Within r2SCAN meta-GGA, PdYGe2 in Immm, orthorhombic is found to have a root-mean-square Fermi velocity of 5.42 10⁵ m/s and a ratio of the highest to the lowest plasma frequency of 1.68.
Within r2SCAN meta-GGA, Ag3PdY4 in Im-3m, cubic is found to have a volume of 23.2 Å³ per atom.